With PET-OMat-S (machine-learned potential), we obtain for the (010) surface of Pb4SnS2Se3 in Cm (8.5 Å film) a γ_surf of 0.21 J/m².
With HSE06 hybrid DFT, we obtain for the (101) surface of AgSn in I4/m (8.9 Å film) (remark: doubtful: it includes the strain energy of another functional's geometry) a γ_surf of 0.46 J/m².